We ran HSE06 on r²SCAN+rVV10 geometries on an isolated slab with 4 metal-atom layers built from bulk antipolar Pbca HfO₂ in the (010) orientation (indices based on a 10.0 × 5.2 × 5.0 Å unit cell, bare surfaces) (remark: not checked against measurements; it may have no barrier to the lower form; only metastable) and found that its specific surface energy (mean of both faces) is 1.72 J m-2, its ΔE vs. bulk monoclinic (P21/c) is 731.7 meV per cation and its abs. face-to-face vacuum-level offset is 0.00 eV. When a slab model of the orthorhombic Pca21 ZrO₂ (100) surface (free-standing, 6 cation layers) (c as the polar axis, uptake of 1 NH₃ per surface in a 26 Å² cell) is calculated with one-shot HSE06 on r²SCAN+rVV10 orbitals and geometries (remark: not checked against measurements), the specific surface energy (mean of both faces, relative to the crystal and free NH3 at 0 K) is 0.82 J m-2, the ΔE vs. bulk m-phase (P21/c) and free NH₃ at 0 K is 281.0 meV per cation, the bulk energy difference ΔE, parent phase minus monoclinic (P21/c) phase is 62.4 meV per cation and the adsorption energy per NH₃ relative to the bare film (negative if favorable) is -0.893 eV. When a free-standing (110) slab of tetragonal (P42/nmc) Hf₀.₅Zr₀.₅O₂ with 6 cation layers (indices based on a 3.6 × 3.6 × 5.2 Å unit cell, alternating Hf/Zr layers, 2 substitution(s) of 2 F for one O per 26 Å² on each side) is calculated with r²SCAN+rVV10 (remark: not checked against measurements; it may have no barrier to the lower form; only metastable), the specific surface energy (mean of both faces, relative to the crystal and free HF and H2O at 0 K) is -1.37 J m-2, the total energy referenced to the monoclinic (P21/c) bulk crystal and isolated HF and H₂O at T = 0 K is -278.0 meV per cation, the reaction energy ΔEr of the pristine film with HF, releasing H₂O, per O replaced by 2 F (negative if favourable) is -2.913 eV, the E − E_min (E_min: lowest energy found for this film) is 60 meV per cation, the abs. face-to-face vacuum-level offset is 0.00 eV and the ionization energy shift with respect to the bare film (referenced to the bulk band edge, average of both faces) is 0.15 eV.